{"compound": "Sb4As2TeSe3", "space_group": "Cm", "method": "rev-vdW-DF2", "cell volume per atom [Å³ per atom]": 27}
{"compound": "La₂Cu₂GeSn", "space_group": "P-6m2, #187", "method": "PET-MAD-S 1.6 (machine-learned potential)", "remark": "without LO-TO splitting", "highest-frequency Γ mode without LO–TO splitting [cm⁻¹]": 204}
{"compound": "WMo₃S₂Se₆", "space_group": "Pm, #6", "system": "substitutional Cr impurity at the Mo site (site 2 of 3), 1 in every 6 substituted", "method": "PET-OMat-S (machine-learned potential)", "remark": "doubtful: it includes the strain energy of another functional's geometry", "substitution energy [eV]": 0.6}
{"compound": "PdCuSn4", "space_group": "Fmmm", "system": "neutral Pd vacancy, 24-atom cell", "method": "BEEF-vdW", "near-Fermi-level density of states (DOS, window half-width ≈ 0.4 eV) [states/eV per atom]": 0.429}
{"compound": "Ga₃PAs₂(100)", "space_group": "C2, #5", "system": "film 17.8 angstroms in thickness", "method": "hybrid DFT (HSE06)", "calculated Eg [eV]": 1.6}
{"compound": "CoAuSn₄", "space_group": "R-3m, #166", "method": "hybrid DFT (HSE06)", "remark": "doubtful: it includes the strain energy of another functional's geometry", "formation energy from the elements [eV/atom]": 0.0}
{"compound": "Cd2HgS2Te", "space_group": "Imm2", "method": "DD-PBE0", "calculated largest gap near EF [eV]": 0.808, "calculated gap between the highest occupied and lowest unoccupied levels [eV]": 0.808}
{"compound": "Y3Si4", "space_group": "Cmcm", "method": "hybrid DFT (HSE06)", "near-Fermi-level density of states (DOS, window half-width ≈ 0.4 eV) [states/eV per atom]": 0.278, "Hill-averaged shear modulus GH [GPa]": 61.51, "VRH-averaged elastic modulus E [GPa]": 147.3, "Voigt-Reuss-Hill Poisson ratio ν_VRH": 0.197}
{"compound": "Li8Pb3", "space_group": "C2/m", "system": "(110) surface, 4.0 Å film", "method": "DFT (PBEsol)", "vacuum work function [eV]": 3.0}
{"compound": "Mg₃Zn₄S₂Se₅", "space_group": "R3m, #160", "system": "neutral Zn vacancy (site 3 of 4), 42-site supercell", "method": "HSE12s", "remark": "doubtful: the moment doesn't fit the electron count, so bands are partly filled on this k-mesh", "calculated largest gap near EF [eV]": 2.240, "calculated gap between the highest occupied and lowest unoccupied levels [eV]": 0.000, "net spin magnetic moment per cell [Bohr magnetons]": 1, "maximum spin magnetic moment on a single atom [Bohr magnetons]": 0.427}
{"compound": "HfTiNi₂Si₂(11-20)", "space_group": "R3m, #160", "system": "film 7.9 angstroms in thickness", "method": "DFT (r2SCAN)", "average nearest-neighbor distance [Å]": 2.348, "vertical distance between the film's topmost and bottommost nuclei [Å]": 6.160, "minimum interatomic distance [Å]": 2.272}
{"compound": "Hf6PdGa2", "space_group": "P-62m", "method": "DFT (r2SCAN)", "near-Fermi-level density of states (DOS, window half-width ≈ 0.2 eV) [states/eV per atom]": 0.799}